Computed values

At the PBEsol (partly with r2SCAN force constants) + T-matrix and Boltzmann transport level, V on Al's site in wurtzite AlN in P63mc (charge +2, no free-carrier scattering, averaged over directions) (remark: the same calculation in r2SCAN missed its lab check on dopants that give free carriers; the defect's scattering is probably a little low) shows a lattice thermal conductivity at 300 K (1e17 defects/cm³) of 312 W/(m K), a lattice thermal conductivity at 300 K (1e18 defects/cm³) of 310 W/(m K), a lattice thermal conductivity at 300 K (1e19 defects/cm³) of 289 W/(m K), a lattice thermal conductivity at 300 K (1e20 defects/cm³) of 193 W/(m K) and a lattice thermal conductivity at 300 K (1e21 defects/cm³) of 76.6 W/(m K).

At the CCSD(T)//ωB97X-D3(BJ) level, the gas-phase dissociative ionization e⁻ + CH2CHO → C2H3⁺ + O + 2 e⁻ (parent molecule: vinoxy radical) (remark: not checked against measurements) shows a thermochemical threshold energy at 0 K of 13.99 eV.

At the DFT-HSE06 level, an O vacancy with added N near the interface of amorphous Al2O3 on amorphous InGaZn4O7 (0.1 Å into the amorphous Al2O3 from interface 1) (remark: one site in one model; the glass itself may hold the carrier; this method missed its lab check) shows a transition level above valence band of amorphous InGaZn4O7 (+1/-1) of 1.61 eV.

At the DFT-HSE06 level, an Al monovacancy in θ-Al$_{2}$O$_{3}$ in C2/m (charge +1, spin 1, on the Al site with 4 O at a mean 1.77 Å, about C1 symmetry, nucleus: Al with 6 O at 1.84 to 2.00 Å, 1.89 Å from the atom with the most spin, mean of 2 alike) (remark: the state is in doubt; the isotropic part lacks core polarization) shows a principal ²⁷Al hyperfine value (smallest in size) of -10.9 MHz, a principal ²⁷Al hyperfine value (middle in size) of -12.6 MHz and a principal ²⁷Al hyperfine value (largest in size) of -12.7 MHz.